First-principles data

* gas-phase ion-pair formation e⁻ + Si(OMe)2 → Si(OMe)⁺ + OCH3⁻ + e⁻: B2GP-PLYP-D3(BJ)//ωB97X-D3(BJ) (remark: not checked against measurements) 0 K thermochemical limit for the reaction 9.42 eV